Crystal & Symmetry & Case & experiment & Functional & Remark & Result \\
\hline
Mg6Rh2Pt & P-3m1 & +2% biaxial strain in the (0001) plane, other dimensions held & - & DFT (LDA) & - & electronic density of states near the Fermi level (within about 0.2 eV) 0.319 states/eV per atom \\
Ba2SnBi5 & I4mm & on the lattice of Ba2AlBi5 & - & hybrid DFT (HSE06) & - & electronic density of states near the Fermi level (within about 0.2 eV) 0.413 states/eV per atom \\
FeRh2Al3 intermetallic & P4/mmm, tetragonal & shear strain of +3.6% between the [100] and [001] directions & - & DFT (LDA) & - & electronic density of states near the Fermi level (within about 0.2 eV) 0.539 states/eV per atom \\
MgBi2O6 (magnesium bismuth oxide) & C2/m, monoclinic & - & - & BEEF-vdW & doubtful: the average over energy may be far from the value at the Fermi level itself, and can even change the other way & electronic density of states near the Fermi level (within about 0.2 eV) 0.304 states/eV per atom \\
Co7Ni intermetallic & Fm-3m, cubic & - & - & BEEF-vdW & - & electronic density of states near the Fermi level (within about 0.2 eV) 1.199 states/eV per atom; spin polarisation in the vicinity of the Fermi level -78.37 %; GH 88.34 GPa; VRH-averaged elastic modulus E 231.4 GPa; elastic modulus C11 259.8 GPa; elastic modulus C12 174.1 GPa \\
Fe2Sb3 (iron antimonide) & R-3c, rhombohedral & - & - & rVV10 & - & electronic density of states near the Fermi level (within about 0.2 eV) 0.806 states/eV per atom; spin polarisation in the vicinity of the Fermi level -16.13 %; maximum local spin moment 0.748 μ_B \\
Sr2IrPtGa4 intermetallic & Amm2, orthorhombic & +0.75% biaxial strain parallel to (001) & - & DFT-PBEsol & - & electronic density of states near the Fermi level (within about 0.2 eV) 0.437 states/eV per atom; total energy per atom referenced to zero strain 0.982 meV/atom; average in-plane normal stress (+ tensile, − compressive) 1.170 GPa \\
Cd4Sb2Te & I4/mmm, tetragonal & - & - & DFT-PBEsol & - & electronic density of states near the Fermi level (within about 0.2 eV) 0.631 states/eV per atom \\
HfPt2Al intermetallic & Fm-3m, cubic & - & - & DFT (r2SCAN) & - & electronic density of states near the Fermi level (within about 0.2 eV) 0.492 states/eV per atom; average Fermi velocity 6.920 10⁵ m/s \\
Ba6InBiSb (barium indium bismuth antimonide) & P-6, hexagonal & - & - & hybrid DFT (HSE06) & - & electronic density of states near the Fermi level (within about 0.2 eV) 0.722 states/eV per atom \\
Li8In intermetallic & I4/mmm, tetragonal & fixed Li8Ag cell & - & SCAN & doubtful: the k-mesh, or the interpolation on it, may be too coarse & electronic density of states near the Fermi level (within about 0.2 eV) 0.371 states/eV per atom \\
Cr3C2 (chromium carbide) & Cmcm, orthorhombic & +1.2% axial strain in the [010] direction & - & hybrid DFT (HSE06) & - & electronic density of states near the Fermi level (within about 0.2 eV) 0.397 states/eV per atom; total energy per atom referenced to zero strain 1.806 meV/atom; σ (uniaxial, tension positive) 5.629 GPa \\
K2Na2CuPdS4 & Cm, monoclinic & - & - & r²SCAN+D3(BJ) & - & electronic density of states near the Fermi level (within about 0.2 eV) 0.269 states/eV per atom \\
TaIr5 & C2/m & on the lattice of TaPt5 & - & DFT-PBEsol & - & electronic density of states near the Fermi level (within about 0.2 eV) 0.932 states/eV per atom; GH 173.0 GPa; VRH-averaged elastic modulus E 429.2 GPa; Poisson's ratio (Hill) 0.241; aggregate compressional wave velocity VP 4.948 km s⁻¹; polycrystalline shear wave velocity 2.891 km s⁻¹ \\
CoAu5 intermetallic & P4/mmm, tetragonal & - & - & DFT (LDA) & - & electronic density of states near the Fermi level (within about 0.2 eV) 0.777 states/eV per atom; spin polarisation in the vicinity of the Fermi level -66.89 %; maximum local spin moment 1.665 μ_B; magnetocrystalline anisotropy energy (MAE, easy axis positive) 0.054 meV/atom; MAE per unit volume (positive for easy-axis anisotropy) 0.544 MJ/m³; orbital magnetic moment of the most magnetic element 0.063 μ_B \\
USiS & P4/nmm, tetragonal & - & - & rVV10 & - & electronic density of states near the Fermi level (within about 0.2 eV) 1.580 states/eV per atom; spin polarisation in the vicinity of the Fermi level 75.76 %; maximum local spin moment 1.955 μ_B \\
CrFe3PtNi intermetallic & Pm, monoclinic & - & - & DFT-PBEsol & doubtful & electronic density of states near the Fermi level (within about 0.2 eV) 1.070 states/eV per atom; spin polarisation in the vicinity of the Fermi level -18.51 %; maximum local spin moment 2.450 μ_B \\
Ge2MnTe4 & R-3m & +1.5% biaxial strain in the (0001) plane, other dimensions held & - & rev-vdW-DF2 & - & electronic density of states near the Fermi level (within about 0.2 eV) 0.518 states/eV per atom; spin polarisation in the vicinity of the Fermi level 26.10 %; maximum local spin moment 3.342 μ_B; average in-plane normal stress (+ tensile, − compressive) 1.251 GPa \\
Ni5GaP (nickel gallium phosphide) & P4/mmm, tetragonal & -0.8% biaxial strain parallel to (100) & - & hybrid DFT (HSE06) & - & electronic density of states near the Fermi level (within about 0.2 eV) 0.097 states/eV per atom; total energy per atom referenced to zero strain 1.422 meV/atom; average in-plane normal stress (+ tensile, − compressive) -2.579 GPa \\
FeIrPtGa & F-43m & - & - & DFT-PBEsol & - & electronic density of states near the Fermi level (within about 0.2 eV) 1.060 states/eV per atom; average Fermi velocity 2.216 10⁵ m/s; spin polarisation in the vicinity of the Fermi level -68.82 %; maximum local spin moment 3.030 μ_B \\
W3Si2 (tungsten silicide) & P4/mbm, tetragonal & - & - & HISS+SOC & - & electronic density of states near the Fermi level (within about 0.2 eV) 0.338 states/eV per atom \\
Fe3Ni intermetallic & P2/m, monoclinic & +2% axial strain in the [100] direction & - & DFT (r2SCAN) & - & electronic density of states near the Fermi level (within about 0.2 eV) 0.618 states/eV per atom; average Fermi velocity 3.949 10⁵ m/s; spin polarisation in the vicinity of the Fermi level -60.29 %; maximum local spin moment 2.772 μ_B \\
TaAg8 & I4/mmm & - & - & rMS-RPBEl & - & electronic density of states near the Fermi level (within about 0.2 eV) 0.394 states/eV per atom \\
HfSnSe4 (hafnium tin selenide) & C2/m, monoclinic & - & - & TM & doubtful & electronic density of states near the Fermi level (within about 0.2 eV) 0.238 states/eV per atom \\
BaPd2Cd intermetallic & Pmmn, orthorhombic & - & - & TM & - & electronic density of states near the Fermi level (within about 0.2 eV) 0.409 states/eV per atom \\
Sc2Ti6N & Fm-3m & -1.5% uniaxial strain along [001] & - & MS-B86bl & - & electronic density of states near the Fermi level (within about 0.2 eV) 1.240 states/eV per atom \\
CaTaO2 (calcium tantalum oxide) & C2/m, monoclinic & - & - & r²SCAN+rVV10 & - & electronic density of states near the Fermi level (within about 0.2 eV) 0.234 states/eV per atom; average Fermi velocity 6.691 10⁵ m/s \\
Pb4PBiS & I4mm, tetragonal & under 1 GPa pressure & - & DFT (r2SCAN) & doubtful & electronic density of states near the Fermi level (within about 0.2 eV) 0.113 states/eV per atom \\
A15 Zr3Au & Pm-3n & - & - & rev-vdW-DF2 & - & electronic density of states near the Fermi level (within about 0.2 eV) 1.116 states/eV per atom \\
D023 MnPd3 & I4/mmm, tetragonal & - & ordered moment 4.1 μB (long-period Cu3Au-type superlattice, powder, for Mn, neutron diffraction) & DFT-PBEsol & - & electronic density of states near the Fermi level (within about 0.2 eV) 0.944 states/eV per atom; spin polarisation in the vicinity of the Fermi level 1.41 %; maximum local spin moment 3.859 μ_B \\
ordered Ta0.125Nb0.875 & Immm, orthorhombic & - & - & HISS & - & electronic density of states near the Fermi level (within about 0.2 eV) 1.177 states/eV per atom \\
Ir2Te (iridium telluride) & P63/mmc, hexagonal & fixed Pt2Te cell & - & DFT-PBEsol & - & electronic density of states near the Fermi level (within about 0.2 eV) 1.260 states/eV per atom \\